{"formula": "amorphous In-Ga oxide (In:Ga = 1:1)", "case": "Ga atom (with a share of the trapped electrons; neighbours O at 1.86, 1.87 and 1.91 Å; nearest metal In at 2.60 Å; 4.75 Å from the defect) at interstitial H (charge -1; as a hydroxyl; nearest metals In at 2.4 Å, Ga at 2.6 Å, In at 2.8 Å, Ga at 3.1 Å and Ga at 3.3 Å)", "xc": "LAK on r²SCAN geometries", "remark": "such values missed their lab check; a learned potential made the glass; metals trap two of the electrons, and in HSE06 such forms are almost never as stable as charge +1", "⁷¹Ga quadrupole coupling constant (C_Q) [MHz]": -10.2, "quadrupolar asymmetry parameter ηQ": 0.51}